Simulation summary

amorphous In-Ga mixed oxide with a molar In-to-Ga ratio of 1:5, Ga atom (bonded to 3 O and 1 H; to 4 O without the defect; 1.79 Å from the defect) at an O vacancy holding two H (charge +2; as one H on metal and a hydroxyl; the missing O was bonded to 1 In and 2 Ga; nearest metals Ga at 1.8 Å, Ga at 1.9 Å, In at 2.5 Å, Ga at 3.2 Å and Ga at 3.6 Å) by r²SCAN (remark: such values missed their lab check; a learned potential made the glass) => quadrupole coupling C_Q of ⁷¹Ga 43.9 MHz, field-gradient asymmetry η 0.41
amorphous Ga-Zn mixed oxide with a molar Ga-to-Zn ratio of 2:1, Ga atom (with a share of the trapped electrons; neighbours O at 1.85 and 1.95 Å; nearest metal Zn at 2.43 Å; 3.57 Å from the defect) at interstitial H (charge -1; as a hydroxyl; nearest metals Ga at 2.4 Å, Zn at 2.4 Å, Zn at 2.5 Å, Ga at 3.0 Å and Ga at 3.4 Å) by r²SCAN (remark: such values missed their lab check; a learned potential made the glass; metals trap two of the electrons; includes a lasting rearrangement of the glass) => quadrupole coupling C_Q of ⁷¹Ga 45.6 MHz, field-gradient asymmetry η 0.81
amorphous Ga-Zn oxide (Ga:Zn = 5:1), Ga atom (bonded to 4 O; 3.28 Å from the defect) at an O vacancy (charge +2; the missing O was bonded to 2 Ga and 1 Zn; nearest metals Ga at 2.1 Å, Ga at 2.5 Å, Zn at 2.6 Å, Ga at 2.9 Å and Ga at 3.3 Å) by r²SCAN (remark: such values missed their lab check; a learned potential made the glass; includes a lasting rearrangement of the glass) => quadrupole coupling C_Q of ⁷¹Ga 18.1 MHz, field-gradient asymmetry η 0.27
amorphous In-Ga mixed oxide with a molar In-to-Ga ratio of 1:2, Ga atom (bonded to 5 O at 1.89 to 2.04 Å), defect-free, melt-quenched sample 3 by HSE06 on r²SCAN geometries (remark: such values missed their lab check; a learned potential made the glass) => quadrupole coupling C_Q of ⁷¹Ga 13.2 MHz
amorphous Ga-Zn mixed oxide with a molar Ga-to-Zn ratio of 1:1, Ga atom (bonded to 4 O at 1.83 to 1.90 Å), defect-free, melt-quenched sample 8 by HSE06 on r²SCAN geometries (remark: such values missed their lab check; a learned potential made the glass; the sign means little, as η is near 1) => quadrupole coupling C_Q of ⁷¹Ga 14.0 MHz
Ga₂O₃ (amorphous), Ga atom (bonded to 4 O; 3.55 Å from the defect) at an O vacancy holding two H (charge +2; as one H on metal and a hydroxyl; the missing O was bonded to 3 Ga; nearest metals Ga at 1.7 Å, Ga at 2.1 Å, Ga at 2.9 Å, Ga at 3.3 Å and Ga at 3.4 Å) by HSE06 on r²SCAN geometries (remark: such values missed their lab check; a learned potential made the glass) => quadrupole coupling C_Q of ⁷¹Ga -14.8 MHz
amorphous In-Ga-Zn oxide (In:Ga:Zn = 1:4:1), Ga atom (bonded to 4 O; 2.25 Å from the defect) at an O vacancy with one H 2.5 Å away (charge +1; as H on metal; the missing O was bonded to 3 Ga; the metals nearest to the vacant site are Ga at 1.8 Å, Ga at 2.2 Å, Ga at 2.3 Å, Zn at 2.8 Å and Ga at 3.1 Å) by r²SCAN (remark: such values missed their lab check; a learned potential made the glass) => quadrupole coupling C_Q of ⁷¹Ga 30.8 MHz, field-gradient asymmetry η 0.63
non-crystalline In–Ga–Zn oxide with [In]:[Ga]:[Zn] = 3:2:1, Ga atom (bonded to 4 O; 3.05 Å from the defect) at an O vacancy (charge +2; the missing O was bonded to 3 In; nearest metals In at 2.0 Å, In at 2.3 Å, In at 2.4 Å, Ga at 3.1 Å and Ga at 3.4 Å) by HSE06 on r²SCAN geometries (remark: such values missed their lab check; a learned potential made the glass) => quadrupole coupling C_Q of ⁷¹Ga -12.3 MHz
non-crystalline In–Ga–Zn oxide with [In]:[Ga]:[Zn] = 2:3:1, Ga atom (bonded to 5 O at 1.87 to 2.15 Å), defect-free, melt-quenched sample 7 by HSE06 on r²SCAN geometries (remark: such values missed their lab check; a learned potential made the glass) => quadrupole coupling C_Q of ⁷¹Ga 30.8 MHz
amorphous In-Ga mixed oxide with a molar In-to-Ga ratio of 1:1, Ga atom (bonded to 4 O at 1.80 to 1.87 Å), defect-free, melt-quenched sample 7 by r²SCAN (remark: such values missed their lab check; a learned potential made the glass) => quadrupole coupling C_Q of ⁷¹Ga -19.2 MHz, field-gradient asymmetry η 0.66